Simulation summary

Task: estimate the DFT-LDA result for a nanosheet of orthorhombic Ti2N2ClBr in Pmm2 (2 ML) (remark: doubtful).
Answer: ionisation energy 5.79 eV

Task: estimate the DFT (PBEsol) result for the (11-20) trigonal CdZnO2 surface in P3m1 (8.4-Å-thick slab).
Answer: ionisation energy 5.79 eV

Task: estimate the PW91 result for the (11-20) rhombohedral Li2HCl surface in R-3m (15.0-Å-thick slab).
Answer: ionisation energy 5.53 eV

Task: estimate the hybrid DFT (HSE06) result for the (110) chalcopyrite ZnGeP2 surface (5.8-Å-thick slab).
Answer: ionisation energy 5.87 eV